We ran rVV10 on rhombohedral ReLi2Cl6 [R-3] (remark: not the ground state) and found that its density is 3.562 g cm⁻³, its mean nearest-neighbour (NN) spacing is 2.408 angstrom, its cell length a is 6.242 angstrom, its cell length c is 17.11 angstrom and its avg. NN distance at the Li site (3 neighbors) is 2.463 angstrom.